With r2SCAN meta-GGA, we obtain for cobalt diffusion via vacancies in titanium disilicide [No. 70] (Co substituting for Si with an Si vacancy as the initial state, lowest-energy complex placing Co on an Ti site, a < b < c setting, rich conditions bounded by elemental references or zero vacancy formation energy, no competing phases considered) (remark: this method missed its lab check; an upper bound; diffusion in real samples may be far faster) a Ti-rich activation energy for diffusion via equilibrium vacancies of 2.13 eV and a Si-rich activation energy for diffusion via equilibrium vacancies of 2.92 eV.
With PBEsol on r2SCAN geometries, we obtain for Os migration by the vacancy mechanism in TiC [Fm-3m] (on Ti's site, paired with a vacancy of Ti, rich limits set by the pure elements or spontaneous vacancies, ignoring other compounds) (remark: the same calculation in r2SCAN missed its lab check; a lower path may be missing; diffusion in real samples may be far faster) a Ti-rich activation energy for diffusion via equilibrium vacancies of 10.46 eV and a C-rich activation energy for diffusion via equilibrium vacancies of 9.80 eV.
Calculations on beryllium diffusion via vacancies in hafnium mononitride [No. 225] (substitutional on the N site, paired with a N vacancy, chemical potentials limited by the elemental phases or spontaneous vacancy formation, competing compounds neglected) with RPBE on r2SCAN geometries (remark: the same calculation in r2SCAN missed its lab check; diffusion in real samples may be far faster) yield a Hf-rich activation energy for diffusion via equilibrium vacancies of 3.63 eV and a N-rich activation energy for diffusion via equilibrium vacancies of 4.40 eV.
With PBEsol on r2SCAN geometries, we obtain for nickel diffusion via vacancies in N3 Nb4 [No. 139] (substitutional on the Nb site, paired with a Nb vacancy, chemical potentials limited by the elemental phases or spontaneous vacancy formation, competing compounds neglected) (remark: the same calculation in r2SCAN missed its lab check; a lower path may be missing; diffusion in real samples may be far faster) a Nb-rich activation energy for diffusion via equilibrium vacancies of 5.24 eV and a N-rich activation energy for diffusion via equilibrium vacancies of 3.20 eV.
Calculations on Zr migration by the vacancy mechanism in ZrC [Fm-3m] (self-diffusion, rich limits set by the pure elements or spontaneous vacancies, ignoring other compounds) with PBEsol on r2SCAN geometries (remark: the same calculation in r2SCAN missed its lab check; a lower resting form isn't counted; diffusion in real samples may be far faster) yield a Zr-rich activation energy for diffusion via equilibrium vacancies of 12.04 eV and a C-rich activation energy for diffusion via equilibrium vacancies of 11.07 eV.
Calculations on niobium diffusion via vacancies in zirconium diboride [No. 191] (substitutional on the Zr site, paired with a Zr vacancy, chemical potentials limited by the elemental phases or spontaneous vacancy formation, competing compounds neglected) with PBEsol on r2SCAN geometries (remark: the same calculation in r2SCAN missed its lab check; may not be converged with the cell's size; diffusion in real samples may be far faster) yield a Zr-rich activation energy for diffusion via equilibrium vacancies of 12.26 eV and a B-rich activation energy for diffusion via equilibrium vacancies of 9.02 eV.
With RPBE on r2SCAN geometries, we obtain for zirconium diffusion via vacancies in vanadium mononitride [No. 187] (substitutional on the V site, paired with a V vacancy, chemical potentials limited by the elemental phases or spontaneous vacancy formation, competing compounds neglected) (remark: the same calculation in r2SCAN missed its lab check; a structure wasn't relaxed in its final electronic state; diffusion in real samples may be far faster) a V-rich activation energy for diffusion via equilibrium vacancies of 5.81 eV and a N-rich activation energy for diffusion via equilibrium vacancies of 3.87 eV.
Calculations on Na migration by the vacancy mechanism in ZrSi2 [Cmcm] (on Si's site, paired with a vacancy of Si, axes c < a < b, rich limits set by the pure elements or spontaneous vacancies, ignoring other compounds) with RPBE on r2SCAN geometries (remark: the same calculation in r2SCAN missed its lab check; diffusion in real samples may be far faster) yield a Zr-rich activation energy for diffusion via equilibrium vacancies of 1.11 eV and a Si-rich activation energy for diffusion via equilibrium vacancies of 1.94 eV.
Calculations on potassium diffusion via vacancies in molybdenum [No. 229] (substituting for Mo, as a complex with a vacant Mo site) with RPBE on r2SCAN geometries (remark: the same calculation in r2SCAN missed its lab check on differences between solutes) yield a Q with thermal equilibrium vacancies of 3.51 eV and an extrinsic diffusion activation energy (fixed vacancy concentration) of 0.72 eV.
With r2SCAN meta-GGA, we obtain for Sc migration by the vacancy mechanism in Pd2Si [P-62m] (on Pd's site, paired with a vacancy of Pd, rich limits set by the pure elements or spontaneous vacancies, ignoring other compounds) (remark: this method missed its lab check; diffusion in real samples may be far faster) a Pd-rich activation energy for diffusion via equilibrium vacancies of 2.67 eV and a Si-rich activation energy for diffusion via equilibrium vacancies of 1.63 eV.
Calculations on tungsten diffusion via vacancies in ruthenium monosilicide [No. 221] (substitutional on the Ru site, paired with a Ru vacancy, chemical potentials limited by the elemental phases or spontaneous vacancy formation, competing compounds neglected) with PBEsol on r2SCAN geometries (remark: the same calculation in r2SCAN missed its lab check; may not be converged with the cell's size; diffusion in real samples may be far faster) yield a Ru-rich activation energy for diffusion via equilibrium vacancies of 5.27 eV and a Si-rich activation energy for diffusion via equilibrium vacancies of 4.35 eV.
With r2SCAN meta-GGA, we obtain for cobalt diffusion via vacancies in hafnium diboride [No. 191] (substitutional on the Hf site, paired with a Hf vacancy, chemical potentials limited by the elemental phases or spontaneous vacancy formation, competing compounds neglected) (remark: this method missed its lab check; may not be converged with the cell's size; an upper bound; diffusion in real samples may be far faster) a Hf-rich activation energy for diffusion via equilibrium vacancies of 9.40 eV and a B-rich activation energy for diffusion via equilibrium vacancies of 6.19 eV.